formula; symmetry; theory; result
tetragonal MgZrRh2; P4/mmm, No. 123; r2SCAN meta-GGA; "bare conduction-electron plasma energy E_p 3.19 eV; position of the lowest plasmon resonance 12.63 eV; plasmonic FOM (−Re ε/Im ε) at 633 nm 0.19; percentage of solar radiation absorbed by an opaque slab 43 %; visible light transmittance of a 10 nm film 31 %; bandwidth of hyperbolic dispersion 0.00 eV"
trigonal SrMg2InSn2; P-3m1, No. 164; r2SCAN meta-GGA; "reflectivity at 450 nm 65 %; reflectivity at 550 nm 67 %; reflectivity at 633 nm 66 %; reflectivity at 650 nm 65 %"
La4PdAgAu2; R-3m; r2SCAN meta-GGA; "mean Bader effective charge Q_B of La 1.41 e; mean Bader effective charge Q_B of Pd -1.53 e; mean Bader effective charge Q_B of Ag -1.01 e; mean Bader effective charge Q_B of Au -1.56 e"
tetragonal GdAg2Si2; I4/mmm, No. 139; r2SCAN meta-GGA; "imaginary part of the interband dielectric function at 3 eV 13; imaginary part of the interband dielectric function at 5 eV 9.4"
Au(O2)F4; P-1; r2SCAN+rVV10; "conduction-band density-of-states effective mass 2.8 m₀; CB effective density of states at 300 K 1.2e+20 per cm³; E(next same-spin CB) − E(lowest CB) 2.62 eV; separation between E_c↑ and E_c↓ 1.11 eV; effective mass (holes) 2.7 m₀; hole DOS mass m_dh 5.0 m₀"
Ti5Cr7; P-3m1; r2SCAN meta-GGA; atomic volume 13.8 Å³ per atom
rhombohedral Yb2(C3H2O6)3·6H2O; R32, No. 155; r2SCAN+rVV10; "effective density of states in the valence band at 300 K 1.1e+20 per cm³; energy separation to the next valence band of the same spin 0.02 eV; depth of the opposite-spin valence-band top below the VBM 0.02 eV"
hexagonal YMn6Sn4Ge2; P6/mmm, No. 191; r2SCAN meta-GGA; "modulus of elasticity in shear 56.0 GPa; Young's modulus (Y) 131 GPa; Poisson's ratio (μ) 0.17; theoretical density 7.41 g/cm³; bulk modulus B 64.3 GPa; universal elastic anisotropy index 0.13"
tetragonal AgBiOTe; P4/nmm, No. 129; r2SCAN meta-GGA; E(VB) − E(VB−1) 0.06 eV
CuCrRuO6; P-31c; r2SCAN meta-GGA; formation energy -1.23 eV per atom
rhombohedral Sc4Ir2Ag; R-3m, No. 166; r2SCAN meta-GGA; "bare conduction-electron plasma energy E_p 3.99 eV; unscreened plasma energy (minimum over polarisation directions) 3.93 eV; position of the lowest plasmon resonance 12.33 eV; percentage of solar radiation absorbed by an opaque slab 49 %; visible light transmittance of a 10 nm film 31 %; bandwidth of hyperbolic dispersion 0.00 eV"
monoclinic Rb2Cd2Se2S; C2/m, No. 12; r2SCAN+rVV10; "rubidium 4p occupation number per atom 6.0; barycentre of the filled part of the Rb 4p band referenced to the valence band edge E_v -10.47 eV; cadmium 4d occupation number per atom 10; barycentre of the filled part of the Cd 4d band referenced to the valence band edge E_v -7.91 eV; selenium 4p occupation number per atom 5.2; barycentre of the filled part of the Se 4p band referenced to the valence band edge E_v -1.68 eV"
trigonal CsGdW2O8; P-3m1, No. 164; r2SCAN meta-GGA; "unsigned on-site spin magnetic moment (Gd, w/ SOC) 6.83 μB; total spin mag. moment incl. SO coupling 6.97 μB per formula unit"
orthorhombic SrScCmO4; Cmc21, No. 36; HSE06 hybrid DFT; theoretical band gap 4.96 eV
Ca4AlSn3; I4/mcm; r2SCAN meta-GGA; formation energy -0.65 eV per atom
rhombohedral ScTa4C5; R-3m, No. 166; r2SCAN meta-GGA; "bare conduction-electron plasma energy E_p 5.40 eV; unscreened plasma energy (minimum over polarisation directions) 5.16 eV; position of the lowest plasmon resonance 23.01 eV; plasmonic FOM (−Re ε/Im ε) at 633 nm 0.14; percentage of solar radiation absorbed by an opaque slab 42 %; visible light transmittance of a 10 nm film 46 %"